{"formula": "NH₂/NH-terminated β-Si₃N₄(0001) (6.0 NH₂ nm⁻², 6.0 NH nm⁻²)", "case": "reaction N-HfCl3* + NH3 + NH3 → N-HfCl2(NH2)* + NH3·HCl (co-reactant's ligand exchange; following N-H* + HfCl4 → N-HfCl3* + HCl; the grafted Hf is bonded to one N and three NH2 of the surface), lateral cell area of 1.50 nm²", "xc": "RPBE//r2SCAN+rVV10", "remark": "not checked against measurements", "coadsorption energy of the two molecules prior to reaction (negative when bound) [eV]": -0.31, "pre-desorption reaction energy, from separated reactants to adsorbed products [eV]": 0.29}
{"formula": "an isolated pair of neutral Cl and V atoms", "case": "lowest electronic state found, spin-unrestricted", "xc": "scalar-relativistic r2SCAN", "difference between the numbers of majority- and minority-spin electrons at 0.5 Å": 2, "difference between the numbers of majority- and minority-spin electrons at 0.6 Å": 2, "difference between the numbers of majority- and minority-spin electrons at 0.7 Å": 2, "difference between the numbers of majority- and minority-spin electrons at 0.8 Å": 4, "difference between the numbers of majority- and minority-spin electrons at 0.9 Å": 4, "difference between the numbers of majority- and minority-spin electrons at 1 Å": 4}
{"formula": "Au", "sg": "Fm-3m", "case": "Nb on Au's site at the 1/2⟨110⟩ 60° dislocation, Burgers vector 1/2⟨110⟩, line along ⟨110⟩, glide plane (111), one defect per 8.7 Å of line", "xc": "RPBE on PBEsol geometries", "remark": "the same calculation in r2SCAN missed its lab check in other metals; only the best place tried, as it's hardly bound or is repelled", "Eb to the dislocation, positive if attractive [eV]": -0.07}
{"formula": "gas-phase reaction AlH2(NMe2) → AlH3 + MeN=CH2", "xc": "ωB97M-V//PBE0-D3(BJ)", "remark": "not checked against measurements", "enthalpy of reaction at 298 K [kJ/mol]": 191.4, "ΔGr at 298 K and 1 bar [kJ/mol]": 145, "ΔGr at 500 K and 1 bar [kJ/mol]": 114, "ΔGr at 700 K and 1 bar [kJ/mol]": 84}
{"formula": "a-InGaZnO (In:Ga:Zn = 2:3:1)", "case": "In atom (with a share of the trapped electrons; neighbours O at 2.19, 2.21, 2.22 and 2.33 Å; nearest metal In at 3.25 Å; 2.2 Å from the defect) at an O vacancy (charge 0; the missing O was bonded to 2 In and 1 Ga; nearest metals In at 2.2 Å, In at 2.3 Å, Ga at 2.9 Å, In at 3.0 Å and Zn at 3.4 Å)", "xc": "r2SCAN meta-GGA", "remark": "a learned potential made the glass; it may ionize in a larger cell", "number of s electrons gained within the atom's sphere on introducing the defect": 0.20}
{"formula": "O dangling bond (backed by one Ge) near the interface of GeO2 on Ge(001)", "case": "5.0 Å into the amorphous GeO2 from interface 2, total charge 0, reaction: O-H + H′2 → O-H′ + HH′", "xc": "r2SCAN+rVV10", "remark": "one path at one site in one model; not checked against measurements", "energy barrier from the initial state to the transition state [eV]": 2.77, "reverse barrier [eV]": 2.77, "reaction energy, ΔE [eV]": 0.00}
{"formula": "SiGe (F-43m) with Ga on 3.7% of the Ge sites (8.7×10²⁰ cm⁻³)", "case": "ordered alloy, periodic array of neutral dopants, at the undoped r2SCAN lattice, no spin-orbit coupling", "xc": "LAK on r2SCAN geometries", "remark": "the same calculation in HSE06 missed its lab check", "calculated Eg(doped) − Eg(undoped), taken between host-like band edges [eV]": -0.069}
{"formula": "a-InGaZnO (In:Ga:Zn = 4:2:3)", "case": "O atom (bonded to 2 In, 1 Ga and 1 Zn; 3.99 Å from the defect) at interstitial H (charge +1; as a hydroxyl; nearest metals Zn at 2.5 Å, In at 2.6 Å, Ga at 2.6 Å, In at 3.3 Å and Ga at 3.4 Å)", "xc": "r2SCAN meta-GGA", "remark": "such values missed their lab check; a learned potential made the glass; includes a lasting rearrangement of the glass", "NQCC C_Q for ¹⁷O [MHz]": 2.79, "asymmetry ηQ of the quadrupole coupling tensor": 0.72}